{"compound": "surface reaction CH2* + O* ⟶ CH* + OH* on the Mo(321) slab", "method": "RPBE//rev-vdW-DF2", "remark": "not checked against measurements", "reaction energy with each species adsorbed separately [eV]": 0.08}
{"compound": "Ru(0001) with 1.0 Cl/nm² on the terrace", "system": "etch step *RuO + *Cl → RuOCl(g) (the Ru is an adatom, and takes Cl from the terrace), 1.01 nm^2 surface supercell", "method": "r²SCAN+rVV10", "remark": "not checked against measurements", "E_rxn to the adsorbed product state [eV]": 0.01}
{"compound": "amorphous SiO2 with 4.1 OH per nm²", "system": "reaction O-H* + HfCp2Cl2 → O-Hf(C5H5)Cl2* + CpH (HfCp2Cl2 = dichlorobis(cyclopentadienyl)hafnium) at a full inhibitor layer of acetic acid (bound by AcOH + OH* → C2H3O2* + H2O; 3.4 per nm²), 1.45 nm² cell", "method": "HSE06-D3(BJ)//r²SCAN+rVV10", "remark": "not checked against measurements; one patch of a glass that a learned potential made; the slab has a lower form", "overall reaction energy, separated reactants to separated products [eV]": -0.21}